DFT-PBEsol run on Cu2CdSnSTe3 (Cm), point defect As_Te (site 2 of 2), substituted fraction x = 1/12 finished: substitutional energy = 0.61 eV
DFT-HSE06 run on ScHfZr6 (P-6m2), point defect Mo_Zr (site 1 of 2), substituted fraction x = 1/18 (remark: doubtful) finished: substitutional energy = 1.37 eV